Simulation summary

We ran PBEsol on Mg2SnCdSe4 in C2/m (-0.75% biaxial strain in the (010) plane) and found that its energy relative to the unstrained structure is 0.970 meV atom⁻¹ and its ⟨σ_∥⟩ (tension positive) is -0.868 GPa.

When Li10SiP2Se12 in P42mc (-0.5% uniaxial strain along [100]) is calculated with PET-OMat-S (machine-learned potential), the energy relative to the unstrained structure is 0.043 meV atom⁻¹ and the σ_uniaxial (tensile > 0) is -0.127 GPa.

When karrooite (MgTi2O5) in Cmcm (+1.6% biaxial strain in the (010) plane, other dimensions held) is calculated with rigid-ion Morse (force field), the energy relative to the unstrained structure is 7.519 meV atom⁻¹ and the ⟨σ_∥⟩ (tension positive) is 6.227 GPa.

When UCd2O5 in C2/c (+3% biaxial strain in the (001) plane) is calculated with PBEsol, the energy relative to the unstrained structure is 8.117 meV atom⁻¹ and the ⟨σ_∥⟩ (tension positive) is 3.134 GPa.

We ran PBEsol on Pb3SnSe2Te2 in P4/mmm (-0.75% uniaxial strain along [110]) and found that its energy relative to the unstrained structure is 0.759 meV atom⁻¹ and its σ_uniaxial (tensile > 0) is -1.057 GPa.

We ran MACE-MPA-0 (machine-learned potential) on In2Ga2GeO8 in C2/m (-2% biaxial strain in the (001) plane) and found that its energy relative to the unstrained structure is 8.065 meV atom⁻¹ and its ⟨σ_∥⟩ (tension positive) is -5.021 GPa.

We ran MACE-MPA-0 (machine-learned potential) on W3Co2Al3 in P-62m (+2.4% biaxial strain in the (11-20) plane) and found that its energy relative to the unstrained structure is 10.83 meV atom⁻¹ and its ⟨σ_∥⟩ (tension positive) is 5.181 GPa.

When MgHg3S4 in R3m (+4.5% biaxial strain in the (11-20) plane) is calculated with LDA, the energy relative to the unstrained structure is 23.95 meV atom⁻¹ and the ⟨σ_∥⟩ (tension positive) is 3.683 GPa.

When Ac4SiGeI4 in P2/m (+2.4% biaxial strain in the (001) plane, other dimensions held) is calculated with rev-vdW-DF2, the energy relative to the unstrained structure is 9.432 meV atom⁻¹ and the ⟨σ_∥⟩ (tension positive) is 1.491 GPa.

We ran PET-OMat-S (machine-learned potential) on Ag2InBi3 in Amm2 (+1.5% biaxial strain in the (001) plane) (remark: doubtful: it relaxed to a cell whose proportions differ from the given one's by over 8%) and found that its energy relative to the unstrained structure is 3.853 meV atom⁻¹ and its ⟨σ_∥⟩ (tension positive) is 1.371 GPa.

When Y2FeAu in P4/mmm (-0.75% biaxial strain in the (001) plane) is calculated with SevenNet-0 (machine-learned potential), the energy relative to the unstrained structure is 0.589 meV atom⁻¹ and the ⟨σ_∥⟩ (tension positive) is -0.555 GPa.

We ran PET-OMat-S (machine-learned potential) on Sr2MgO2I2 in C2/m (-1% biaxial strain in the (001) plane) and found that its energy relative to the unstrained structure is 1.364 meV atom⁻¹ and its ⟨σ_∥⟩ (tension positive) is -0.872 GPa.

We ran CHGNet 0.3.0 (machine-learned potential) on ZnInPO in Pmc21 (-2.25% uniaxial strain along [100], other dimensions held) (remark: doubtful: it relaxed to a cell whose proportions differ from the given one's by over 8%) and found that its energy relative to the unstrained structure is 2.352 meV atom⁻¹ and its σ_uniaxial (tensile > 0) is -1.855 GPa.

When C20H16Br2 in P-1 (-1.5% biaxial strain in the (001) plane) is calculated with r2SCAN+D3(BJ), the energy relative to the unstrained structure is 0.286 meV atom⁻¹ and the ⟨σ_∥⟩ (tension positive) is -0.341 GPa.

We ran r2SCAN on CsKIn2F6 in R3 (+0.8% biaxial strain in the (10-10) plane) and found that its energy relative to the unstrained structure is 0.113 meV atom⁻¹ and its ⟨σ_∥⟩ (tension positive) is 0.300 GPa.

We ran EAM (force field) on Ti4NiAg in P4/mmm (+2% biaxial strain in the (110) plane, other dimensions held) and found that its energy relative to the unstrained structure is 9.186 meV atom⁻¹ and its ⟨σ_∥⟩ (tension positive) is 4.216 GPa.

When Ruddlesden-Popper barium orthostannate (+3% shear strain between [110] and [001]) is calculated with rigid-ion Morse (force field), the energy relative to the unstrained structure is 1.410 meV atom⁻¹ and the shear stress component is 0.924 GPa.

When KRb3Li4Te4 in I4mm (-1.5% biaxial strain in the (001) plane) is calculated with PBEsol, the energy relative to the unstrained structure is 1.550 meV atom⁻¹ and the ⟨σ_∥⟩ (tension positive) is -0.549 GPa.

We ran SevenNet-0 (machine-learned potential) on Ge6Si5C3 in Cm (+1% uniaxial strain along [001]) (remark: doubtful: it relaxed to a cell whose proportions differ from the given one's by over 8%) and found that its energy relative to the unstrained structure is 0.400 meV atom⁻¹ and its σ_uniaxial (tensile > 0) is 0.760 GPa.

We ran EAM (force field) on Ti4W5 in P-3m1 (-1% biaxial strain in the (10-10) plane) and found that its energy relative to the unstrained structure is 4.153 meV atom⁻¹ and its ⟨σ_∥⟩ (tension positive) is -4.038 GPa.

When copper indium telluride (CuInTe2) in I-42d (-2.25% uniaxial strain along [001]) is calculated with PBEsol, the energy relative to the unstrained structure is 1.690 meV atom⁻¹ and the σ_uniaxial (tensile > 0) is -0.775 GPa.

When In3S4 in Cmmm (-3% uniaxial strain along [010]) is calculated with BEEF-vdW (remark: doubtful), the energy relative to the unstrained structure is 6.166 meV atom⁻¹.

When Sr2CaMgCl8 in Cmmm (+2% biaxial strain in the (100) plane) is calculated with TM, the energy relative to the unstrained structure is 4.702 meV atom⁻¹ and the ⟨σ_∥⟩ (tension positive) is 1.391 GPa.

We ran r2SCAN on Lu3ScGe4 in Cm (+2% biaxial strain in the (010) plane) (remark: doubtful) and found that its energy relative to the unstrained structure is 9.872 meV atom⁻¹.

We ran PET-OMAD-S (machine-learned potential) on AuRhSe2 in P63/mmc (+2.25% shear strain between [0001] and [11-20]) and found that its energy relative to the unstrained structure is 0.607 meV atom⁻¹ and its shear stress component is 0.392 GPa.

We ran PBEsol on KNbS3 in Amm2 (-3.6% uniaxial strain along [001]) (remark: doubtful: the k-mesh, or the interpolation on it, may be too coarse) and found that its energy relative to the unstrained structure is 3.567 meV atom⁻¹.

When InGa3P2Sb2 in Cmm2 (-1.5% uniaxial strain along [100]) is calculated with r2SCAN, the energy relative to the unstrained structure is 1.915 meV atom⁻¹ and the σ_uniaxial (tensile > 0) is -1.542 GPa.

We ran SevenNet-l3i5 (machine-learned potential) on Mg2Cd3ZnO6 in P2/m (-1.5% uniaxial strain along [010]) and found that its energy relative to the unstrained structure is 1.282 meV atom⁻¹ and its σ_uniaxial (tensile > 0) is -2.253 GPa.

When CoPt2Ni9 in P-3m1 (+0.5% biaxial strain in the (0001) plane) is calculated with EAM (force field), the energy relative to the unstrained structure is 0.656 meV atom⁻¹ and the ⟨σ_∥⟩ (tension positive) is 1.847 GPa.

We ran PET-OMAD-S (machine-learned potential) on Ag2ZnSiS4 in Pc (-1.5% uniaxial strain along [010]) and found that its energy relative to the unstrained structure is 0.745 meV atom⁻¹ and its σ_uniaxial (tensile > 0) is -0.773 GPa.

When Chevrel-phase Mo3S4 (-0.75% uniaxial strain along [1-100]) is calculated with CHGNet 0.3.0 (machine-learned potential), the energy relative to the unstrained structure is 0.102 meV atom⁻¹ and the σ_uniaxial (tensile > 0) is -0.229 GPa.

When Pb3SnS4 in Pmm2 (-2.4% uniaxial strain along [010]) is calculated with rev-vdW-DF2, the energy relative to the unstrained structure is 2.892 meV atom⁻¹ and the σ_uniaxial (tensile > 0) is -1.335 GPa.